Simulation summary

Cu3AgZn2Si2Te8 (space group No. 5) | B3PW91 (remark: doubtful: it includes the strain energy of another functional's geometry) | formation energy referenced to the I-42m phases of Cu2ZnSiTe4 and Ag2ZnSiTe4 4.792 meV/atom